Simulation summary

DFT-HSE06 run on CdZn2S2Te [P3m1] finished: computed band gap Eg = 1.2 eV
DFT-HSE06 run on Au4In3Sb3 [P3m1], (11-20) surface, 9.1 Å film finished: computed band gap Eg = 0.0 eV
DFT (LDA) run on Pd3Te2 [Cmcm], (100) surface, 7.8 Å film finished: computed band gap Eg = 0.0 eV
r2SCAN+rVV10 run on MgLiCl₂Br [P2₁/m], (100) surface plane, 12.5 Å film finished: computed band gap Eg = 5.5 eV
DFT-HSE06 run on OsFrF₆ [R3̄], (112̄0) surface plane, 4.0 Å film finished: computed band gap Eg = 3.7 eV
DFT (LDA) run on NiWP2 [P63/mmc] finished: computed band gap Eg = 0.0 eV
DFT-HSE06 run on Pt₃Rh [R3̄m], (101̄0) surface plane, 7.9 Å film finished: computed band gap Eg = 0.0 eV
HISS run on Ni₃SrGe₂ [P6₃/mmc] finished: computed band gap Eg = 0.0 eV
HISS run on Pt2GeSi [Pmc21], (100) surface, 9.1 Å film finished: computed band gap Eg = 0.0 eV
HISS run on NbAlC₂ [R3̄m], (101̄0) surface plane, 9.0 Å film finished: computed band gap Eg = 0.0 eV
DFT-r2SCAN run on Nb5In2 [C2/m], (100) surface, 9.9 Å film finished: computed band gap Eg = 0.0 eV
DFT-HSE06 run on NiAu4Zn3 [P4/mmm], (110) surface, 6.6 Å film finished: computed band gap Eg = 0.0 eV
WC run on Hf2TiCu3Ga3 [Amm2] finished: computed band gap Eg = 0.0 eV
DFT-HSE06 run on Bi₂CdK₄ [R3̄m], (112̄0) surface plane, 12.2 Å film finished: computed band gap Eg = 0.7 eV
DFT-PBEsol run on cesium strontium bromide [R3c], (112̄0) surface plane, 8.4 Å film finished: computed band gap Eg = 4.2 eV
DFT-HSE06 run on AgPt₈ [P3̄1m], (0001) surface plane, 20.4 Å film finished: computed band gap Eg = 0.0 eV
DFT (LDA) run on Al₃InAs₃Sb [P3m1], (112̄0) surface plane, 8.3 Å film finished: computed band gap Eg = 1.4 eV
DFT-PBEsol run on RuMnNbTi, (110) slab, about 9 Å thick, with Ni for the outermost Mn finished: computed band gap Eg = 0.0 eV
DFT-HSE06 run on Zn₂AgPd₈, (010) slab, about 10 Å thick (on the ordered crystal's own axes), with Pt for the outermost Pd finished: computed band gap Eg = 0.0 eV
HSE12s run on Fe2CoPdNi2, (100) film, about 11 Å thick (on the ordered crystal's own axes) finished: computed band gap Eg = 0.0 eV
PBEsol+DMFT run on AlZnCoRh [F4̄3m], (110) surface plane, 6.2 Å film finished: computed band gap Eg = 0.0 eV
HISS run on La4Pd2Ag5 [P2/m], (001) surface, 8.9 Å film finished: computed band gap Eg = 0.0 eV
DFT-HSE06 run on GaHg₂CuSe₄ [Fmm2] finished: computed band gap Eg = 0.5 eV
DFT-HSE06 run on Pd₆LaTe₂ [I4mm] finished: computed band gap Eg = 0.0 eV
DFT-HSE06 run on Cr8N [P42/mnm], (100) surface, 16.5 Å film finished: computed band gap Eg = 0.0 eV
vdW-DF-cx run on BaY3Ru, (001) film, about 13 Å thick (on the ordered crystal's own axes), with La for the outermost Ba finished: computed band gap Eg = 0.0 eV
DFT-r2SCAN run on Mo₃Nb₂Ti [Cmm2], (010) surface plane, 9.0 Å film finished: computed band gap Eg = 0.0 eV
DFT-HSE06 run on BaZrP2 [R-3m] finished: computed band gap Eg = 0.0 eV
HLE17 run on RbBrF [I4/mmm] finished: computed band gap Eg = 2.7 eV
DFT-HSE06 run on GeSi₃C [R3̄m], (112̄0) surface plane, 5.4 Å film finished: computed band gap Eg = 0.0 eV
DFT (LDA) run on Co₄Ca₄BC₃ [I4mm] finished: computed band gap Eg = 0.0 eV
DFT-PBEsol run on monazite-type strontium selenate, (001) surface plane, 10.4 Å film finished: computed band gap Eg = 3.6 eV